(101)-oriented alpha-cristobalite SiO₂ with a silanol number of 4.9 OH/nm2 (all single silanols), reaction Y-O-H* + SiH(NMe2)3 → Y-O-SiH(NMe2)2* + HNMe2 (next cycle's ligand exchange; following O-H* + YCp3 → O-Y(C5H5)2* + CpH and then O-Y(C5H5)2* + H2O → O-Y(C5H5)(OH)* + CpH and then O-Y(C5H5)(OH)* + H2O → O-Y(OH)2* + CpH; the grafted Y is bonded to three O and one OH of the surface), 1.63 nm² surface cell / rev-vdW-DF2//r2SCAN+rVV10 (remark: r2SCAN+rVV10 missed its lab check on barriers; a barrierless path may exist; a higher saddle may lie on the way; a surface group had already gained or lost an atom, unlike in the equation; the reference surface relaxed to a lower form; the starting fragment isn't quite the equation's) / E_a (from the adsorbed state) 1.15 eV / transition-state energy relative to the separated reactants 0.02 eV / E(TS) − E(adsorbed products) 1.08 eV / overall ΔE‡ including the desorption step (greatest rise from any state to any that follows it) 1.15 eV
clean InAs(110) slab, etch step *AsH2 + *AsH → *As + AsH3(g) (AsH3 forming from AsH2 and a neighbouring AsH; once the site has reacted with 3 HBr), surface unit cell of 1.57 nm² / ωB97M-V//r2SCAN+rVV10 (remark: not checked against measurements; a higher saddle may lie on the way; the initial surface may have a lower form) / energy barrier 1.78 eV / reverse reaction barrier with the products still adsorbed 0.88 eV
4H-SiC(112̄0) with all other sites capped by H, reaction H(g) + CH3* → CH4(g) (abstraction by a radical) at a surface Si atom, H* on an C next to the site, 1.07 nm² cell / rev-vdW-DF2//r2SCAN+rVV10 (remark: r2SCAN+rVV10 missed its lab check on barriers) / activation barrier from the adsorbed state 0.65 eV / transition-state energy relative to the separated reactants 0.62 eV / reverse activation barrier measured from the adsorbed final state 1.92 eV / E_a,overall incl. desorption (largest energy increase from any state to a later one) 0.65 eV
otherwise clean InN(10-10), reaction Ga(CH3)2* + H* → GaCH3* + CH4(g) (elimination from an adsorbed fragment; the group's CH3 leaves with the other site's H) at two bonded surface atoms (In-H and N-Ga(CH3)2), 1.61 nm² cell / r2SCAN+rVV10 (remark: not checked against measurements; a carrier lies partly on the slab's underside; the surface rearranged as it relaxed) / activation energy E_a 1.79 eV / reverse activation barrier measured from the adsorbed final state 1.64 eV
amorphous Na2Si2O5, reaction Si-O + HF → Si-F + H-O of one molecule with one Si-O bond, at one 1.61 Å bond picked as typical, with the attacked Si bonded to 4 O, and the leaving O to 2 Si at an angle of 162° to the bond / rev-vdW-DF2 on r2SCAN+rVV10 geometries (remark: barely checked against measurements; a learned potential made the glass; other bonds change too; probably about 0.2 eV too low, to judge by coupled cluster on molecules; the search is unsure in glasses with a metal; includes the molecule's move from another atom, where it may react more easily; leaves out any barrier to the bond's final parting; a higher saddle may lie on the way) / barrier to reaction from the molecule's energetically most favourable state beside the bond 0.90 eV
Ge(100)-(2×1), with one Br on each dimer atom, etch step (*Ge)2GeBr2 + HBr(g) → (*Ge)GeBr3 + *GeH (HBr breaking the Ge-Ge back bond; once the site has reacted with 1 HBr), 1.28 nm² cell / RPBE//r2SCAN+rVV10 (remark: r2SCAN+rVV10 missed its lab check on barriers; a higher saddle may lie on the way; includes the strain of a crowded layer) / energy barrier from the adsorbed reactants to the transition state 1.97 eV / transition-state energy relative to the separated reactants 2.03 eV / energy barrier for the reverse reaction 1.32 eV / overall activation energy (maximum energy increase from any state to any subsequent state) 2.03 eV
unpassivated clean GaN(101̄0) surface, reaction PH3(g) → PH2* + H* (dissociative adsorption; PH2 goes to the Ga atom and H to the N atom) at two top atoms that face each other across a trough (bare Ga and bare N), surface cell area 1.32 nm² / HSE06-D3(BJ)//r2SCAN+rVV10 (remark: r2SCAN+rVV10 missed its lab check on barriers) / activation barrier from the adsorbed state 0.24 eV / transition-state energy relative to the separated reactants -0.89 eV / activation energy for the back reaction 1.16 eV
hydrogen-terminated (001) surface of GaP with 2×2 periodicity, reaction Zn(C2H5)2(g) + H* → ZnC2H5* + C2H6(g) (exchange with a surface group; the molecule's C atom bonds to the surface group's H atom, and the rest of the molecule stays on the surface) at a surface P atom, single H on every dimer, 1.18 nm² surface cell / HSE06-D3(BJ)//r2SCAN+rVV10 (remark: not checked against measurements) / E_a (from the adsorbed state) 0.90 eV / transition-state energy relative to the separated reactants 0.10 eV / E(TS) − E(adsorbed products) 1.81 eV / overall ΔE‡ including the desorption step (greatest rise from any state to any that follows it) 0.90 eV
otherwise clean GaAs(111)B-2×2, reaction C2H5* → H* + C2H4(g) (β-hydride elimination; the group's β H atom goes to a surface As atom that is bonded to its site) at two atoms of one trimer (As-C2H5 and bare As), surface cell area 1.66 nm² / r2SCAN+rVV10 (remark: not checked against measurements; a higher saddle may lie on the way; other bonds change too; the forward barrier counts from a state in which a bond has already changed; the saddle covers only part of the step; the surface rearranged as it relaxed) / E_a from the start of the path 1.71 eV / reverse activation barrier measured from the adsorbed final state 0.56 eV
hydroxylated α-Al₂O₃ (0001) with a bridging OH density of 15.3 nm⁻², reaction O-H* + Ti(C5Me5)(OMe)3 → O-Ti(C5Me5)(OMe)2* + MeOH (first ligand exchange), 1.37 nm² surface cell / RPBE//r2SCAN+rVV10 (remark: r2SCAN+rVV10 missed its lab check on barriers) / E_a (from the adsorbed state) 1.72 eV / transition-state energy relative to the separated reactants 2.33 eV / overall ΔE‡ including the desorption step (greatest rise from any state to any that follows it) 2.33 eV
ZrSiO₄ in the amorphous state, reaction Si-O + NH3 → Si-NH2 + H-O of one molecule with one Si-O bond, one representative site: d(Si–O) = 1.64 Å, attacked Si neighbors 4 O, leaving O neighbors 1 Si + 2 Zr, ∠Si–O–X = 113°, 132° from this bond / rev-vdW-DF2 on r2SCAN+rVV10 geometries (remark: barely checked against measurements; a learned potential made the glass; other bonds change too; probably about 0.2 eV too low, to judge by coupled cluster on molecules; the search is unsure in glasses with a metal; includes the molecule's move from another atom, where it may react more easily) / barrier to reaction from the molecule's energetically most favourable state beside the bond 3.18 eV
a-Si₂N₂O with coverages of 1.7 nm⁻² for NH₂, 3.4 nm⁻² for OH and 3.4 nm⁻² for NH, etch step (*NH)2(*O)SiF + HF(g) + NH3(g) → (*NH)2SiF2 + *OH + NH3(g) (HF breaking the Si-O back bond, with NH3 as the proton's relay), Si center with initial d(Si–F) = 1.59 Å, d(Si–O) = 1.64 Å and d(Si–N) = 1.69, 1.71 Å, breaking the 1.64 Å bond, cell area 1.18 nm² / r2SCAN+rVV10 (remark: this method missed its lab check on barriers; a proton is already shared or passed in the adsorbed state; its edge-sharing tetrahedra may be unusually reactive; one patch of a glass that a learned potential made; one site of one small amorphous model; the surface is metastable, as it has a lower form) / energy barrier from the adsorbed reactants to the transition state 1.12 eV
β-Si3N4(0001) with 6.0 F and 6.0 NH per nm², ligand transfer F* + AlCl(CH3)2 → CH3* + AlFCl(CH3), which hands CH3 to a top Si atom (originally bonded to 3 N and 1 F), 1.50 nm² cell / r2SCAN+rVV10 (remark: this method missed its lab check on barriers; a higher saddle may lie on the way) / intrinsic activation energy (relative to the adsorbed reactant) 1.76 eV / transition-state energy relative to the separated reactants 0.86 eV / reverse reaction barrier with the products still adsorbed 1.64 eV / E_a,overall (largest rise from any state to a later one, incl. desorption) 1.76 eV
OH-Si(111) (every atop Si site bearing one OH), etch step (*Si)3Si(OH) + HF(g) + H2O(g) → (*Si)3SiF + H2O(g) + H2O(g) (HF replacing OH, with H2O as the proton's relay), 1.15 nm² supercell / r2SCAN+rVV10 (remark: this method missed its lab check on barriers; a higher saddle may lie on the way) / energy barrier from the adsorbed reactants to the transition state 0.89 eV / transition-state energy relative to the separated reactants -0.90 eV / E(TS) − E(adsorbed products) 0.63 eV / effective activation energy E_a,eff (largest rise from any state to any subsequent state, desorption included) 1.49 eV
Hf₂Si₂O₅N₂ in the amorphous state, reaction Si-O + NH3 → Si-NH2 + H-O of one molecule with one Si-O bond, at the bond with the lowest-energy activated complex found / r2SCAN+rVV10 (remark: barely checked against measurements; a learned potential made the glass; probably about 0.2 eV too low, to judge by coupled cluster on molecules; the search is unsure in glasses with a metal; includes the molecule's move from another atom, where it may react more easily) / barrier to reaction from the molecule's energetically most favourable state beside the bond 1.91 eV
β-ZrF₄ (100) surface, ligand transfer F* + TiBr4 → Br* + TiFBr3, which hands Br to a top Zr atom (originally bonded to 6 F), surface unit cell of 1.54 nm² / r2SCAN+rVV10 (remark: this method missed its lab check on barriers; a higher saddle may lie on the way; the saddle may be that of another motion) / intrinsic activation energy (relative to the adsorbed reactant) 0.18 eV / transition-state energy relative to the separated reactants -0.72 eV / reverse reaction barrier with the products still adsorbed 0.11 eV
fluorinated (1̄11) facet of m-HfO₂ carrying 18.3 F per square nanometre, etch step HBr(g) → Br (on 1 Hf) + H (on 1 O), with the surface's Hf-F and Hf-F formed, and O-Hf and Hf-F parted (HBr splitting its H-Br bond, starting over Hf and O), surface unit cell of 1.31 nm² / rev-vdW-DF2//r2SCAN+rVV10 (remark: not checked against measurements; a higher saddle may lie on the way; the saddle covers only a later part of the step; the surface is metastable, as it has a lower form) / intrinsic activation energy (relative to the adsorbed reactant) 1.02 eV / transition-state energy relative to the separated reactants 0.78 eV / overall energy barrier (largest energy rise from any state to any later state) 1.03 eV
MgF2(110), ligand transfer F* + SOCl2 → Cl* + SOFCl, which hands Cl to a top Mg atom (originally bonded to 5 F), 1.58 nm² cell / rev-vdW-DF2//r2SCAN+rVV10 (remark: r2SCAN+rVV10 missed its lab check on barriers; a lower path may exist) / intrinsic activation energy (relative to the adsorbed reactant) 1.07 eV / transition-state energy relative to the separated reactants 0.13 eV / reverse reaction barrier with the products still adsorbed 0.01 eV
clean silicon (001) surface with a 2×1 reconstruction, reaction PH3(g) → PH2* + H* (dissociative adsorption) at neighbouring atoms of two dimers in one row (bare Ge and bare Ge), surface cell area 2.36 nm² / rev-vdW-DF2//r2SCAN+rVV10 (remark: r2SCAN+rVV10 missed its lab check on barriers; a state with two lone dangling bonds may have a lower, spin-polarized form; the adsorbed state is at another site) / activation barrier from the adsorbed state 0.86 eV
hydroxylated monoclinic ZrO2(-111), with 4.5 bridging OH per nm², reaction O-H* + AlMe2(OiPr) → O-AlMe(OiPr)* + CH4 (first ligand exchange), 1.33 nm² cell / r2SCAN+rVV10 (remark: this method missed its lab check on barriers) / E_a (from the adsorbed state) 0.65 eV / transition-state energy relative to the separated reactants -2.56 eV / E(TS) − E(adsorbed products) 1.64 eV
La₂O₃ (0001) (hexagonal, hydroxylated, 10.0 OH/nm²), reaction O-Zr(C5H5)(NMe2)2* + H2O → O-Zr(C5H5)(NMe2)(OH)* + HNMe2 (co-reactant's ligand exchange; following O-H* + ZrCp(NMe2)3 → O-Zr(C5H5)(NMe2)2* + HNMe2; the grafted Zr is bonded to one O and one OH of the surface), surface cell area 1.20 nm² / RPBE//r2SCAN+rVV10 (remark: r2SCAN+rVV10 missed its lab check on barriers; the barrier may be largely the molecule's release from another site) / activation barrier from the adsorbed state 0.40 eV / transition-state energy relative to the separated reactants 0.15 eV / reverse activation barrier measured from the adsorbed final state 0.62 eV
unpassivated clean InSb(110) surface, reaction Al(CH3)3(g) → Al(CH3)2* + CH3* (dissociative adsorption; Al(CH3)2 goes to the Sb atom and CH3 to the In atom) at two bonded surface atoms (bare In and bare Sb), surface cell area 1.80 nm² / rev-vdW-DF2//r2SCAN+rVV10 (remark: r2SCAN+rVV10 missed its lab check on barriers) / activation barrier from the adsorbed state 0.43 eV / transition-state energy relative to the separated reactants -0.16 eV / activation energy for the back reaction 0.39 eV / overall activation energy, largest rise from any state to a later one 0.43 eV
otherwise H-covered Si(001)-2×1, with one P atom just under the site, reaction SiH2Cl2(g) → SiH2Cl* + Cl* (dissociative adsorption) at the two atoms of one dimer (bare Si and bare Si), 2.36 nm² cell / r2SCAN+rVV10 (remark: this method missed its lab check on barriers; a lower path may exist) / activation barrier from the adsorbed state 0.24 eV / overall activation energy, largest rise from any state to a later one 0.24 eV
clean IrO₂(110) slab, etch step SF6(g) → 3 F (each on 1 Ir) + SF3 (on 1 O) (SF6 breaking its S-F bond), surface unit cell of 1.20 nm² / r2SCAN+rVV10 (remark: not checked against measurements; a structure isn't fully relaxed) / intrinsic activation energy (relative to the adsorbed reactant) 0.16 eV / transition-state energy relative to the separated reactants -0.53 eV / energy barrier for the back reaction 3.70 eV / overall energy barrier (largest energy rise from any state to any later state) 0.16 eV
bare W(110) surface, reaction HfCl4 → HfCl3* + Cl* (dissociative adsorption), surface cell area 1.13 nm² / RPBE//r2SCAN+rVV10 (remark: r2SCAN+rVV10 missed its lab check on barriers; a lower path may exist) / E_a, largest rise from a local minimum to a saddle point 0.45 eV / transition-state energy relative to the separated reactants -0.67 eV / reverse barrier (largest rise from a minimum to a saddle) -0.01 eV
bare cubic TaN(100), distorted, etch step *NH2 + *NH → *N + NH3(g) (NH3 forming from NH2 and a neighbouring NH; once the site has reacted with 3 HCl), surface unit cell of 1.54 nm² / RPBE//r2SCAN+rVV10 (remark: not checked against measurements; a higher saddle may lie on the way; its electronic state is in doubt; other bonds change too; the ideal slab's distortion is peculiar to this cell; the initial surface may have a lower form; the reference surface relaxed to a lower form; the saddle covers only a later part of the step) / energy barrier 1.01 eV
amorphous HfOF2, ligand transfer F* + BCl3 → Cl* + BFCl2, which hands Cl to a top Hf atom (originally bonded to 6 F), 1.39 nm² cell / HSE06-D3(BJ)//r2SCAN+rVV10 (remark: r2SCAN+rVV10 missed its lab check on barriers; a lower path may exist; one site of one small amorphous model; the barrier may be largely the molecule's release from another site) / intrinsic activation energy (relative to the adsorbed reactant) 0.60 eV / transition-state energy relative to the separated reactants -0.11 eV / reverse reaction barrier with the products still adsorbed 0.62 eV
H-covered Ge(001)-2×1, reaction GeCl2(g) + H* → GeHCl2* (insertion in a surface bond) at a surface Sn atom next to Ge, 2.56 nm² cell / ωB97M-V//r2SCAN+rVV10 (remark: not checked against measurements) / activation barrier from the adsorbed state 1.17 eV / transition-state energy relative to the separated reactants 0.45 eV / activation energy for the back reaction 1.65 eV / overall activation energy, largest rise from any state to a later one 1.17 eV
hydroxylated MgO(111), with 13.1 bridging OH per nm², reaction O-H* + TiCl4 → O-TiCl3* + HCl (first ligand exchange), 0.91 nm² cell / r2SCAN+rVV10 (remark: this method missed its lab check on barriers; a lower path may exist; the path was followed in a higher electronic state; the saddle may be that of another motion) / E_a from an intermediate 0.21 eV / transition-state energy relative to the separated reactants -0.36 eV / reverse activation barrier measured from the adsorbed final state 1.71 eV / E_a,overall incl. desorption (largest energy increase from any state to a later one) 0.46 eV
adsorbate-free rutile TiO₂(110), reaction H2 → H* + H* (dissociative adsorption), surface cell area 1.15 nm² / RPBE//r2SCAN+rVV10 (remark: r2SCAN+rVV10 missed its lab check on barriers; sensitive to the slab's thickness) / activation barrier from the adsorbed state 1.00 eV / transition-state energy relative to the separated reactants 1.07 eV / overall activation energy, largest rise from any state to a later one 1.07 eV
SnF₄(001) surface, ligand transfer F* + Ga(CH3)3 → CH3* + GaF(CH3)2, which hands CH3 to a top Sn atom (originally bonded to 6 F), surface unit cell of 1.65 nm² / r2SCAN+rVV10 (remark: this method missed its lab check on barriers; its electronic state is in doubt) / intrinsic activation energy (relative to the adsorbed reactant) 0.41 eV